a shorted capacitor of polar (Pca21) HfO2 (001) between Ti-ended TiN(111) electrodes, 8 cation planes thick, rock-salt TiN strained to fit the film, abrupt single-domain model, polarization counted from cubic fluorite, with 1/2 O removed for each outermost cation at its top interface, polarized toward the top interface by PBEsol on r2SCAN+rVV10 geometries (remark: not checked against measurements) -> out-of-plane E-field in the film (negative if depolarizing) -2.8 MV/cm